Q: What does PBEsol ΔSCF on r²SCAN+rVV10 geometries give for an O atom (in CH4GaO; bonded to H and Ga, and to Zn of the surface) of the adsorbed product of the step O-GaMe2* + H2O → O-GaMe(OH)* + CH4 (earlier: GaMe3 binds at O-H and loses Me as CH4) on hydroxylated wurtzite ZnO(0001), with 5.6 bridging OH per nm² (coverage 0.92 per nm²) (remark: not checked against measurements; the slab has an unscreened polarization field; the product may have lower forms)?
A: The XPS chemical shift of O 1s vs. O bonded to 2 H in H$_2$O(g) is -4.85 eV.

Task: estimate the r²SCAN ΔSCF result for the fluorine-yttrium pair (F$_\text{O}$–Y$_\text{Ge}$) in α-quartz germanium dioxide (space group P3$_1$21, no. 152) (charge -2, atom: O with 1 Ge at 1.70 Å and 1 Y at 2.12 Å, 2.1 Å from the defect) (remark: such values missed their lab check).
Answer: O 1s BE shift vs. pristine crystal -2.76 eV, initial-state O 1s binding-energy shift with respect to the pristine crystal -2.62 eV and final-state term of the O 1s CLS (referenced to the defect-free bulk) -0.14 eV

Task: estimate the r²SCAN ΔSCF result for an O atom (of a hydroxyl; neighbours In at 2.11 Å (which has 6 O), In at 2.25 Å (5 O), In at 2.26 Å (6 O); H at 0.982 Å; 0.98 Å from the defect) at interstitial H (charge -1; as a hydroxyl; nearest metals Zn at 2.2 Å, In at 2.3 Å, In at 2.6 Å, In at 2.8 Å and In at 3.4 Å) in a-InZnO (In:Zn = 5:1) (remark: a learned potential made the glass; it may ionize in a larger cell; metals trap two of the electrons, and in HSE06 such forms are almost never as stable as charge +1; without the cell's charged background, about 0.2 eV higher per unit of positive charge).
Answer: oxygen 1s core-level binding energy minus its mean value in the film without defects 1.41 eV

Task: estimate the r²SCAN ΔSCF result for an O atom (neighbours Zn at 2.01 Å (which has 3 O), Zn at 2.02 Å (4 O), In at 2.24 Å (5 O), In at 2.28 Å (6 O); 2.65 Å from the defect) at an O vacancy with one H 2.7 Å away (charge -1; as H on metal; the missing O was bonded to 3 In and 1 Zn; the metals nearest to the vacant site are In at 1.5 Å, In at 2.1 Å, Zn at 2.2 Å, In at 2.4 Å and In at 3.7 Å) in a-InZnO (In:Zn = 2:1) (remark: not checked against measurements; a learned potential made the glass; it may ionize in a larger cell; metals trap two of the electrons, and in HSE06 such forms are almost never as stable as charge +1; without the cell's charged background, about 0.2 eV higher per unit of positive charge).
Answer: oxygen 1s core-level binding energy minus its mean value in the film without defects -0.17 eV

Task: estimate the r²SCAN ΔSCF result for an O atom (neighbours Ga at 1.84 Å (which has 4 O), Ga at 1.90 Å (5 O), In at 2.11 Å (5 O); 2.9 Å from the defect) at an O vacancy (charge +2; the missing O was bonded to 2 Ga and 1 Zn; nearest metals Ga at 1.9 Å, Zn at 2.6 Å, Ga at 2.6 Å, Ga at 3.3 Å and Zn at 3.4 Å) in amorphous In-Ga-Zn-O (In:Ga:Zn = 1:3:2) (remark: not checked against measurements; a learned potential made the glass; without the cell's charged background, about 0.2 eV higher per unit of positive charge).
Answer: oxygen 1s core-level binding energy minus its mean value in the film without defects 0.10 eV

Q: What does r²SCAN ΔSCF give for a tellurium substitutional on oxygen (Te$_\text{O}$) in monoclinic gallium oxide (charge +2, on the O site with 3 Ga at 1.84 to 1.94 Å, atom: O with 2 Ga at 1.93 to 2.08 Å and 1 Te at 2.04 Å, 2.0 Å from the defect) (remark: such values missed their lab check)?
A: The O 1s XPS chemical shift vs. the equivalent site in the defect-free crystal is 1.56 eV, the O 1s BE shift referenced to the mean over O sites in the pristine host is 1.33 eV, the O 1s initial-state CLS vs. the equivalent site in defect-free bulk is 2.14 eV and the final-state contribution to the O 1s core-level shift relative to the same site in the perfect crystal is -0.58 eV.

Task: estimate the LAK ΔSCF on r²SCAN geometries result for an O atom (neighbours Ga at 1.93 Å (which has 3 O), Zn at 1.94 Å (4 O), Zn at 1.99 Å (4 O), Zn at 2.04 Å (3 O); 2.41 Å from the defect) at an O vacancy holding two H (charge 0; as two H on metals; the missing O was bonded to 1 Ga and 3 Zn; nearest metals Ga at 1.7 Å, Zn at 2.2 Å, Zn at 2.4 Å, Zn at 2.5 Å and Zn at 3.3 Å) in a-GaZnO (Ga:Zn = 1:2) (remark: not checked against measurements; a learned potential made the glass; includes a lasting rearrangement of the glass).
Answer: oxygen 1s core-level binding energy minus its mean value in the film without defects 0.23 eV

Task: estimate the PBEsol ΔSCF on HSE06 geometries result for an O atom (bonded to 2 Si at 1.63 Å with an angle of 139°; 2.1 Å from the defect's centre; 4.7 Å into the amorphous SiO2 from the interface at the N face (000-1) of GaN) at an O vacancy (charge 0; 4.1 Å into the amorphous SiO2 from the interface at the N face (000-1) of GaN) in a stack of SiO$_2$ on polar-face GaN (remark: atoms' shifts narrowly missed their lab check; one small model of the interface).
Answer: E$_B$ − ⟨E$_B$⟩ for O 1s (average taken inside the amorphous SiO$_2$ without the defect) -0.23 eV, O 1s initial-state shift with respect to the average binding energy in the interior of the amorphous SiO$_2$ without the defect 0.07 eV and final-state contribution to the O 1s core-level shift relative to the mean line inside defect-free amorphous SiO$_2$ -0.30 eV